monoclinic ZrO2, Re(Zr) center, spin state with total moment 1 μB for defect charge -4 and 0 μB for defect charge -5 / DFT (r2SCAN) (remark: one charge is never the lowest (negative U); such values missed their lab check) / relaxation energy (charge -4, from the geometry of charge -5): 0.67 eV / Huang Rhys factor (charge -4, from the geometry of charge -5): 15 / effective phonon energy (charge -4, along the -4/-5 configuration coordinate): 33 meV / relaxation energy (charge -5, from the geometry of charge -4): 0.60 eV / Huang Rhys factor (charge -5, from the geometry of charge -4): 14 / effective phonon energy (charge -5, along the -4/-5 configuration coordinate): 32 meV
clean Cu(111), reaction SiMe2(tBu)(NMe2) → SiMe2(tBu)* + NMe2* (SiMe2(tBu)(NMe2) = (tert-butyl)(dimethylamino)dimethylsilane), lateral cell area: 0.88 nm² / r²SCAN+rVV10 (remark: this method missed its lab check on barriers) / activation barrier (from the adsorbed state): 2.05 eV / transition-state energy (relative to the separated reactants): 1.16 eV
gaseous BMe(OEt), name: ethoxo(methyl)boron / ωB97X-D3(BJ) / B-C distance (center to ligand): 1.569 Å / B-O distance: 1.336 Å / C-B-O angle: 124 degrees
oxygen vacancy (V_O) close to the interface between amorphous HfO2 and amorphous InGaZnO4, 2.0 Å into the amorphous InGaZnO4 from interface 2, total charge +2, reaction: H in the O vacancy + H on a nearby anion → the vacancy + H2 / DFT (r2SCAN) (remark: one path at one site in one model; an end point may not be fully relaxed; a higher saddle may be missing; the path dips below its start; only H's modes are counted; not checked against measurements) / zero-point correction to the forward barrier (with hydrogen): -0.066 eV / zero-point correction to the forward barrier (with deuterium): -0.047 eV / zero-point correction to the reverse barrier (with hydrogen): 0.028 eV / zero-point correction to the reverse barrier (with deuterium): 0.020 eV / zero-point correction to the reaction energy (with hydrogen): -0.094 eV / zero-point correction to the reaction energy (with deuterium): -0.066 eV
α-Ga2O3 (space group R-3c), F on O's site, charge +1 / DFT-PBEsol / on-site force constant of F (softest direction): 4.2 eV/Å² / on-site force constant of F (intermediate direction): 6.8 eV/Å² / on-site force constant of F (stiffest direction): 9.8 eV/Å²
dissociation of CH3C(C)(CH2)NH2* into CH3C(C)CH2* and NH2* on Mo/N-terminated β-Mo2N(001) / optB88-vdW//rev-vdW-DF2 (remark: not checked against measurements) / reaction energy (each species adsorbed separately): -0.54 eV
anatase-phase TiO2 in which hafnium replaces 5 of the titanium atoms in 8 formula units, stress-free P2 structure, one SQS configuration / r²SCAN+rVV10 (remark: not checked against measurements) / mean bond length of Ti: 1.966 Å / shortest bond of Ti: 1.924 Å / effective coordination number of Ti: 5.9 / largest displacement of Ti from its ideal site: 0.05 Å / mean bond length of Hf: 2.064 Å / shortest bond of Hf: 2.016 Å
1T-PtSe2 monolayer, free-standing, with one top-side Se point vacancy and one Ta atom / HSE06+rVV10 on r²SCAN+rVV10 geometries (remark: the same calculation in r2SCAN+rVV10 missed its lab check; may not be converged) / energy relative to the free atom (at the transition state for passing through): -3.96 eV
amorphous HfO2 with 6.7 OH per nm², reaction O-H* + HfCp(NMe2)3 → O-Hf(C5H5)(NMe2)2* + HNMe2 (HfCp(NMe2)3 = (cyclopentadienyl)tris(dimethylamido)hafnium) at a full inhibitor layer of trichloro(propyl)silane (bound by Si(nPr)Cl3 + H* → SiC3H7Cl2* + HCl; 2.5 per nm²), less one molecule per cell,, 1.19 nm² cell / HSE06-D3(BJ)//r²SCAN+rVV10 (remark: not checked against measurements; a surface atom is drawn up, over an unknown barrier; from a constrained structure, not a true saddle; one patch of a glass that a learned potential made; the top may be a constrained point on the way into the layer) / transition-state energy (relative to the separated reactants): 0.36 eV / shift of the transition-state energy by the inhibitor (inhibited less uninhibited surface, each at its best site): 2.11 eV
(22-41)[1-100] STGB in hcp Hf / DFT (r2SCAN) (remark: not checked against measurements; may depend on the cell's size) / work of separation to the crystal's plain, relaxed faces: 3.37 J/m²
rhombohedral Sb2Te3 (space group R-3m), interstitial Mo, with the pure elements as reservoirs / rev-vdW-DF2 with HSE06 band edges (remark: an unsure finite-size correction; a lower state may be missing; not checked against measurements) / formation energy with Fermi level in mid gap: 1.96 eV / most stable charge with Fermi level in mid gap: 0.00 e
dissociation of SiCl2OC(CH3)(CHC(CH3)(O))* into SiClOC(CH3)(CHC(CH3)(O))* and Cl* on Si-terminated PtSi(011) (lattice parameters b < a < c) / harmonic transition-state theory on rev-vdW-DF2 (remark: this method missed its lab check on barriers; the barrier may be far too high, as the path may not begin at the reactant's lowest pose) / log10 of the forward rate constant in s⁻¹ (200 °C): 8.4 / log10 of the forward rate constant in s⁻¹ (300 °C): 9.1 / log10 of the forward rate constant in s⁻¹ (400 °C): 9.6 / log10 of the backward rate constant in s⁻¹ (300 °C, per site at unit coverages): 5.9